Computed values

r²SCAN+rVV10 run on Al2O3(0001) (α phase, clean surface), surface O atom (bonded to 2 Al, and to Si of the adsorbate; 0.3 Å above the adsorbate-free surface's top heavy atom) beside intact adsorbed SiH2(NHtBu)2, surface concentration Γ = 0.73 nm⁻² (remark: partly dissociated, with a bond stretched by over 18%; a bond of the surface opens) finished: length of the shortest oxygen–aluminum bond = 1.85 Å, longest O-Al bond distance = 1.96 Å, O–Si bond length to the adsorbate = 1.73 Å